Computed values

[rev-vdW-DF2] GaTeCl7 (P3): formation energy from the elements = -1.0 eV/atom
[r2SCAN+rVV10] CsYbI3 (Pnma): formation energy from the elements = -1.8 eV/atom
[DFT-r2SCAN] CaMg5P4 (P-3m1): formation energy from the elements = -1.0 eV/atom
[r2SCAN+rVV10] Ca2FeO3Br (P4/nmm): formation energy from the elements = -2.6 eV/atom
[DFT-PBE] NbMnAs (P-62m): formation energy from the elements = -0.4 eV/atom
[DFT-PBE] Cs2BeSiS4 (F222): formation energy from the elements = -1.2 eV/atom
[r2SCAN+rVV10] Cs2CuZn2Se4 (Ibam): formation energy from the elements = -0.9 eV/atom
[DFT-PBE] Dy2ReOsB4 (Pmc21): formation energy from the elements = -0.5 eV/atom
[r2SCAN+rVV10] AgCr2S4 (R3m): formation energy from the elements = -0.7 eV/atom
[DFT-HSE06] LuO(OH) (P21/c): formation energy from the elements = -2.7 eV/atom
[r2SCAN+U] LiMgZnVO4 (P41): formation energy from the elements = -2.4 eV/atom
[DFT-r2SCAN] DyPtGe2 (Immm): formation energy from the elements = -0.9 eV/atom